Formula  Case  Functional  Remark  Initial-state O 1s binding energy relative to the average for oxygen in the defect-free film [eV]  O 1s BE shift (initial state only, same atom, defective minus pristine) [eV]
InGaZnO₄ (amorphous, low density, 5.53 g/cm³)  O atom (bonded to 1 In and 2 Ga; 2.75 Å from the defect) at an O vacancy (charge +2; the missing O was bonded to 3 In and 1 Ga; nearest metals Ga at 2.1 Å, In at 2.3 Å, In at 2.6 Å, In at 2.6 Å and Ga at 3.3 Å)  r²SCAN  not checked against measurements; a learned potential made the glass; includes a lasting rearrangement of the glass; without the cell's charged background, about 0.2 eV higher per unit of positive charge; with the core hole its sign may differ  0.04  0.25